| crystal | symmetry | case | functional | remark | result |
|---|---|---|---|---|---|
| SiH2CH3* → CH3* + SiH2* on Ni(111) | - | - | harmonic transition-state theory on optB88-vdW//rev-vdW-DF2 | the same calculation in rev-vdW-DF2 missed its lab check on barriers | log10 of the forward rate constant in s⁻¹ (200 °C) 1.8; log10 of the forward rate constant in s⁻¹ (300 °C) 3.6; log10 of the forward rate constant in s⁻¹ (400 °C) 4.9; log10 of the backward rate constant in s⁻¹ (300 °C, per site at unit coverages) 7.9 |
| adsorbate-free Cu (111) facet | - | surface Cu atom (bonded to 9 Cu, and to Al and Cl of the adsorbate; 0.1 Å above the adsorbate-free surface's top heavy atom) beside reacted Al2Cl6 (split into Al2Cl5 (on Cu) and Cl (on Cu)), surface concentration Γ = 1.14 nm⁻² | r2SCAN on r2SCAN+rVV10 geometries | other products may be lower | Bader charge of Cu (ground state) 0.01 e; Bader charge of Cu (with the core hole, counting its charge) 0.53 e |
| loss of one H atom from adsorbed CHNH2 to the surface, forming CHNH* and H*, on Si-terminated WSi2(112) in the tetragonal phase | - | - | RPBE//rev-vdW-DF2 | not checked against measurements; the surface itself rearranges | reaction energy (each species adsorbed separately) -0.32 eV |
| bare monoclinic ZrO2(-111) | - | surface Zr atom (bonded to 6 O, and to Cl of the adsorbate; 1.3 Å below the adsorbate-free surface's top heavy atom; one of 2 alike) beside reacted Cl2 (split into Cl (on O) and Cl (on Zr)), coverage 0.75 per nm² | r2SCAN ΔSCF on r2SCAN+rVV10 geometries | its lab check passed, but had no case like this; other products may be lower; less sure for a transition metal in a compound | core-level Zr 3d5/2 binding-energy shift (relative to the substrate's own line) 0.08 eV; initial-state part of the Zr 3d5/2 shift (relative to the substrate's own line) 0.07 eV; final-state (screening) part of the Zr 3d5/2 shift (relative to the substrate's own line) 0.01 eV |
| (111) surface of silicon with every outermost atom terminated by a single hydrogen atom | - | etch step (*Si)Ge(OH)3 + HCl(g) → *SiH + GeCl(OH)3(g) (HCl breaking the last Ge-Si back bond), supercell cross-section 1.15 nm² | transition-state theory on rev-vdW-DF2//r2SCAN+rVV10 | r2SCAN+rVV10 missed its lab check on barriers | log10 of the rate of crossing the barrier in s⁻¹ (from the gas at 1 Torr, per free site, 25 °C) -18.0; log10 of the rate of crossing the barrier in s⁻¹ (from the gas at 1 Torr, per free site, 250 °C) -9.7; log10 of the rate of crossing the barrier in s⁻¹ (from the gas at 1 Torr, per free site, 600 °C) -5.1; log10 of the rate constant of crossing the barrier in s⁻¹ (from the adsorbed state, 25 °C) -14.5; log10 of the rate constant of crossing the barrier in s⁻¹ (from the adsorbed state, 250 °C) -3.2; log10 of the rate constant of crossing the barrier in s⁻¹ (from the adsorbed state, 600 °C) 2.8 |
| 4H-SiC:Ga (P63mc, [Ga] = 1.0×10²¹ cm⁻³, 2.08% of Si sites) | - | periodic neutral impurity centers of 3m symmetry, hexagonal site with a first shell of 4 C, pristine r2SCAN lattice vectors, non-SOC calculation | HSE06 on r2SCAN geometries | this method missed its lab check; another form is close in energy, and other methods may prefer it | computed change in the band gap (undoped host with as many holes in jellium) -0.030 eV; optical effective mass (undoped host with as many holes in jellium) 0.986 m_e; unscreened plasma energy (undoped host with as many holes in jellium) 1.19 eV |
| gas-phase dissociation Si(NMe2)2(OMe)⁺ → Si(NMe2)2 + OCH3⁺ (rearranged) | - | - | ωB97M-V//ωB97X-D3(BJ) | not checked against measurements | dissociation energy at 0 K 4.73 eV |
| gaseous ZnMe(SiMe3) | - | name: methyl(trimethylsilyl)zinc | B2GP-PLYP-D3(BJ)//ωB97X-D3(BJ) | not checked against measurements | vertical ionization energy 8.19 eV; adiabatic ionization energy 7.63 eV |
| Ga9Lu3Pd2 | Immm, orthorhombic | r2SCAN-relaxed structure, a < b < c | r²SCAN | - | ballistic conductance per area (across the (111) plane) 0.225 ×10¹⁵ S/m² |
| the gas-phase dissociative electron attachment e⁻ + SiFBrI2 → SiBrI2 + F⁻ | - | - | B2GP-PLYP-D3(BJ)//ωB97X-D3(BJ) | not checked against measurements | thermochemical threshold energy at 0 K 2.78 eV |
| Co(0001) (clean surface) | - | ordered monolayer of the sulfonic acid C4H10O3S (R-SO3H → RSO3* + ½ H2, R = butyl), molecular coverage 3.81 nm⁻², 1 per periodic cell | rev-vdW-DF2 | not checked against measurements | reaction energy per molecule (from the uncoated surface and the gas, negative if favourable) -1.50 eV; reaction energy per area (from the uncoated surface and the gas, negative if favourable) -5.7 eV/nm²; work function of the uncoated surface 5.22 eV |
| Hf0.5Zr0.5O2 in the orthorhombic Pbcn structure with 6.25% Ce substitution on the cation sublattice | - | fully relaxed Hf15Zr15Ce2O64 supercell, one special quasi-random structure | HSE06 on r2SCAN+rVV10 geometries | not checked against measurements | highest filled level relative to the polar Pca21 phase's (aligned at the anions) -0.30 eV; lowest empty level relative to the polar Pca21 phase's (aligned at the anions) -0.13 eV |
| one Ti atom on free-standing graphene with a single C vacancy whose 3 rim atoms are replaced by N | - | where it lands | r2SCAN+rVV10 | this method missed its lab check | distance from the sheet's mid-plane 1.33 Å |
| the aqueous cleavage of the Ga-N bond of Ga(OH)2(H2O)-NH2 (a cluster model of GaN) by OH⁻ | - | 3 further explicit waters, etchant at 1 mol/L, hydrolysis | ωB97M-V/C-PCM//B3LYP-D4 | this method missed its lab check; the metal has fewer neighbors than in many solids, so may react far more easily than its film; the metal may hold too few waters; ωB97M-V's barriers on metals are below measured ones | Gibbs energy barrier at 25 °C (largest rise from the reactants or any minimum reached first) 0.0 kJ/mol; log10 of the Eyring rate per bond in s⁻¹ (25 °C, 1 mol/L of etchant) 12.8 |
| surface reaction CH3CH2C(O)CHCCHC_ads → CH3CHC(O)CHCCHC_ads + H_ads on single-crystal Ru(0001) | - | - | rev-vdW-DF2 | this method missed its lab check | activation barrier from the adsorbed reactant 0.37 eV |
| amorphous SiO2 with 1.4 free OH per nm² | - | one impact of a neutral 25 eV Ar atom, incident along the normal, on a line that passes 0.34 Å from O 0.6 Å below the top and 1.46 Å from Si 1.2 Å below the top, slab at 0 K, depths below the host's highest atom, negative above it | r2SCAN molecular dynamics | the total energy wasn't well conserved; one trajectory, not a mean; a learned potential made the glass | gain in potential energy (at 1.2 fs) -0.02 eV; gain in potential energy (at 7.1 fs) 0.16 eV; gain in potential energy (at 13.1 fs) 1.96 eV; gain in potential energy (at 19.8 fs) 8.48 eV; gain in potential energy (at 21.3 fs) 8.94 eV; gain in potential energy (at 32 fs) 9.89 eV |
| monoclinic HfO2 | P21/c, monoclinic | Te_O defect, 4-fold Hf-coordinated O site, mean distance 2.20 Å, total magnetic moment 0 μB for q = +6 and 1 μB for q = +5 | DD-r2SCAN | it has rearranged away from the named sites; one charge is never the lowest (negative U); an unsure charge correction; one vibration describes it poorly; such values missed their lab check | Huang Rhys factor (charge +6, from the geometry of charge +5) 34; effective phonon energy (charge +6, along the +6/+5 configuration coordinate) 49 meV; Huang Rhys factor (charge +5, from the geometry of charge +6) 69; effective phonon energy (charge +5, along the +6/+5 configuration coordinate) 33 meV; emission width at 0 K (electron capture at charge +6) 0.44 eV |
| gaseous MgMe | - | name: methylmagnesium | ωB97M-V//ωB97X-D3(BJ) | - | Mg 3s share of the orbital emptied by vertical ionization 65 %; C 2p share of the orbital emptied by vertical ionization 19 %; C 2s share of the orbital emptied by vertical ionization 5 %; share of the orbital emptied by vertical ionization that lies outside the free atoms' occupied shells 12 %; root-mean-square radius of the orbital emptied by vertical ionization 2.0 Å |
| GaInO4Zn | P2/m, monoclinic | nearest-neighbor N_O–F_i pair, ordered cation distribution, stable (not metastable) configuration for each charge state | DD-r2SCAN | the pair may not be bound; not checked against measurements | lowest principal value of the elastic dipole (positive if it expands the crystal) (charge -2, Fermi level at the valence band top) 3.7 eV; middle principal value of the elastic dipole (positive if it expands the crystal) (charge -2, Fermi level at the valence band top) 12.2 eV; highest principal value of the elastic dipole (positive if it expands the crystal) (charge -2, Fermi level at the valence band top) 17.0 eV |
| InP | - | V_In defect, spin-1/2 center with charge 0, near-Cs symmetry | r2SCAN on HSE06 geometries | a lower, rearranged state exists; the state is in doubt | net spin on all the In atoms 0.61 electrons; net spin on all the P atoms 0.39 electrons |
| hexagonal La2O3 | - | nearest-neighbor Si_La–O_i pair, lowest formation energy configuration for each q | DD-r2SCAN | not checked against measurements | lowest principal value of the elastic dipole (positive if it expands the crystal) (charge -1, Fermi level at the valence band top) -2.8 eV; middle principal value of the elastic dipole (positive if it expands the crystal) (charge -1, Fermi level at the valence band top) 1.6 eV; highest principal value of the elastic dipole (positive if it expands the crystal) (charge -1, Fermi level at the valence band top) 9.4 eV |
| the aqueous cleavage of the Si-N bond of Si(OH)3-N(SiH3)2 (a cluster model of silicon nitride) by water | - | 3 further explicit waters, in pure water, an alternative to the lowest path found, direct path with no adduct | ωB97M-V/C-PCM//B3LYP-D4 | this method missed its lab check; ωB97M-V's Si-N barriers are far below those from measured etch rates | Gibbs energy barrier at 25 °C (largest rise from the reactants or any minimum reached first) 115.7 kJ/mol |
| the gas-phase reaction Rh(thd)(CO)2 → Rh(thd)(CO) + CO | - | thd: 2,2,6,6-tetramethyl-3,5-heptanedionato | PBE0-D3(BJ) | not checked against measurements | bond dissociation enthalpy at 298 K 226.5 kJ/mol; reaction entropy at 298 K and 1 bar 163 J/(mol K) |
| S in place of one Si atom 1.5 Å below the Si-terminated IrSi(011) surface | - | axes b < a < c, S relaxes off the site | r2SCAN+rVV10 on rescaled rev-vdW-DF2 geometries | the same calculation in rev-vdW-DF2 missed its lab check on pure metals; reference state: a whole plane shifted sideways, so it may depend on the slab's size | segregation energy (from the like site 4.5 Å deep, negative if this site is favored) -0.34 eV |
| splitting of the silicon model compound Si(OH)3-SiH3 at the Si-Si bond by the OH⁻ anion in water | - | no further explicit waters, etchant at 1 mol/L, associative path | r2SCAN-D4/SMD//B3LYP-D4 | this method missed its lab check; with so few waters the separated reactants lie too high, so the etchant seems too reactive | Gibbs energy barrier at 25 °C (largest rise from the reactants or any minimum reached first) 57.9 kJ/mol; log10 of the Eyring rate per bond in s⁻¹ (25 °C, 1 mol/L of etchant) 2.6 |
| monoclinic Hf0.5Zr0.5O2 (P21/c) alloyed with Lu and Ta at 6.25% and 6.25% of the metal sites, respectively | - | fully relaxed Hf14Zr14Lu2Ta2O64 supercell, one special quasi-random structure | r2SCAN+rVV10 | - | effective coordination number of Ta 6.6; mean bond length of Ta 2.045 Å; effective coordination number of O 3.4; mean bond length of O 2.131 Å |
| adsorbate-free TiN(100) | - | ordered monolayer of the carboxylic acid C5H10O2 (R-COOH → RCOO* + ½ H2, R = butyl), molecular coverage 4.48 nm⁻², 2 per periodic cell | optB88-vdW on rev-vdW-DF2 geometries | this kind of calculation missed its lab check; such changes were mostly too negative; noisy by about 0.05 eV | change in work function on coating 0.15 eV |
| H_i in a-Ga-Zn-O (Ga:Zn = 2:1) | - | mean over samples, E_F = E_c, versus ½H2 | HSE06 (relaxed in HSE06) | a learned potential made the glass; the activation energy is too high, to judge by measurements | lowest formation energy plus long-range migration barrier (charge +1) 1.02 eV |
| dissociative electron capture by gaseous S(O)H to give SH⁻ and atomic oxygen | - | - | CCSD(T)//ωB97X-D3(BJ) | not checked against measurements | thermochemical threshold energy at 0 K 1.85 eV |
| boron-doped wurtzite GaN (20.8% of cation sites) | - | fully relaxed Ga38B10N48 supercell, one special quasi-random structure | r2SCAN+rVV10 | - | mean Bader charge of Ga 1.66 e; mean Bader charge of B 2.23 e; mean Bader charge of N -1.78 e |
| reaction TiCpCl3* + Si* → TiCpCl2* + SiCl* on Si-terminated C49-TiSi2(021) (axes a < c < b) | - | - | RPBE//rev-vdW-DF2 | this method puts whole depositions too far uphill; the surface itself rearranges | reaction energy (each species adsorbed separately) -1.39 eV |
| the gas-phase dissociation CoFCl → CoCl + F | - | - | PBE0-D3(BJ)//ωB97X-D3(BJ) | not checked against measurements | bond dissociation energy at 0 K 5.02 eV |